Computed values

Crystal & Space group & System & Functional & Remark & Result \\
\hline
MgIrZn2 & I-4m2, no. 119 & Cd_{Mg}, 1 of 9 replaced & DFT (r2SCAN) & - & a-axis lattice constant 3.770 angstrom; c lattice constant 8.173 angstrom; doped-site bond distance d_avg, averaged over the 12 nearest neighbours 2.775 angstrom; relative change in mean atomic volume 0.623 % \\
In2AlP3 & C222, no. 21 & P_{i}^0, 24-atom cell, chemical potentials of the pure elements & SevenNet-l3i5 (machine-learned potential) & - & defect formation enthalpy ΔH_f 2.39 eV \\
HfNi2Si2 & I4/mmm, no. 139 & - & DFT-PBEsol & - & near-Fermi-level density of states (DOS, window half-width ≈ 0.4 eV) 0.554 states/eV per atom \\
AuAsO4 & C2/c, no. 15 & - & DFT-PBEsol & doubtful: it relaxed to a cell whose proportions differ from the given one's by over 8% & volume 15.7 Å³ per atom \\